DFT results

| Compound | Space group | Case | Method | Remark | Result |
|---|---|---|---|---|---|
| zinc-blende GaP | F-43m | Hf on Ga's site, net spin 0 μB at charge +1 and 1 μB at charge 0 | r2SCAN + one-dimensional multiphonon theory with HSE06 coupling | from an extrapolated curve; other routes probably dominate; such values missed their lab check badly, and real capture can be far faster | direct multiphonon electron capture cross-section at 300 K, charge state +1 1.5e-20 cm² |
| N-doped amorphous Ga-Zn-O (one N_O, Ga:Zn = 5:1) | - | mean over sites, Fermi level at the conduction band minimum, against ½N2 and ½O2 | hybrid DFT (HSE06) | a learned potential made the glass; not checked against measurements, and a related check on crystals missed | formation energy in charge state +1 6.22 eV; formation energy in charge state -1 3.10 eV |
| amorphous ternary oxide containing indium and zinc in a mole ratio of 1 to 1 | - | O atom (bonded to 3 In and 1 Zn; 2.79 Å from the defect) at an O vacancy (charge 0; the missing O was bonded to 4 In; nearest metals In at 1.4 Å, In at 2.0 Å, In at 2.4 Å, In at 2.5 Å and Zn at 3.3 Å) | HSE06 on r2SCAN geometries | such values missed their lab check; a learned potential made the glass | ¹⁷O quadrupolar coupling constant C_Q 3.27 MHz |
| amorphous In-Ga-Zn-O (In:Ga:Zn = 2:3:1) | - | In atom (neighbours O at 2.08, 2.11, 2.13, 2.25, 2.31 and 2.35 Å; nearest metal Ga at 3.00 Å; 6.2 Å from the defect) at an O vacancy holding one H (charge 0; as H on metal; the missing O was bonded to 1 In, 2 Ga and 1 Zn; nearest metals Ga at 1.8 Å, Ga at 2.2 Å, In at 2.4 Å, Zn at 2.9 Å and Ga at 3.6 Å) | DFT (r2SCAN) | not checked against measurements; a learned potential made the glass; it may ionize in a larger cell; this method's Ga and In couplings were 30 to 70% too small in two measured radicals; the isotropic part lacks core polarization; this form is never the stable one in HSE06 | A_iso(¹¹⁵In) 116 MHz; smallest-magnitude principal value of the ¹¹⁵In hyperfine tensor 115 MHz; ¹¹⁵In hyperfine coupling tensor principal component (intermediate in magnitude) 116 MHz; principal value of A(¹¹⁵In) with the largest magnitude 118 MHz |
| SiF3 adsorbed on Si-terminated IrSi(011) (axes b < a < c) precovered with 5.1 Cl per nm² | - | 1.57 nm² cell | RPBE//rev-vdW-DF2 | the same calculation in rev-vdW-DF2 missed its lab check on clean surfaces | formation energy relative to HF(g), SiH4(g) and H2(g) -3.10 eV; change in adsorbate binding energy from the clean surface (positive = weakened, negative = strengthened) 1.01 eV |
| one Sr atom on free-standing monolayer 1H-NbS2 with two S vacancies, one in each face and as close as they can be | - | - | r2SCAN+rVV10 on rev-vdW-DF2 geometries | this method missed its lab check; noisy, as this method makes the sheet falsely magnetic; a lower state that displaces an atom of the sheet isn't counted; a site away from the opening is lower | −ΔE_ads at the most stable site, relative to the free atom 5.18 eV; energy change from an adatom on the pristine sheet to the most stable site 0.14 eV |
| RuF5 adsorbed on Al-terminated RuAl(100) precovered with 22.3 Ru per nm² | - | 1.07 nm² cell | rev-vdW-DF2 | this method missed its lab check on clean surfaces; the layer rearranges into a lower form than its reference; an adsorbed state may be short-lived; it may split as it lands; the layer has a lower arrangement that the search missed; the layer is metastable | chemisorption or physisorption energy (negative if bound) -6.19 eV; change in adsorbate binding energy from the clean surface (positive = weakened, negative = strengthened) 2.73 eV |
| uncoated RuO2(110) substrate | - | ordered monolayer of the thiol C4H10S (R-SH → RS* + H*, R = butyl, H* on a surface anion), 3.4 molecules per nm², 2 per cell | rev-vdW-DF2 | r2SCAN+rVV10's magnetism here may be an artefact; without spin, though the layer may be magnetic | gauche defect count of the molecular tails 0 per cell; mean molecule–substrate bond count 1 per molecule; mean bond length between adsorbate S and surface Ru 2.33 angstrom |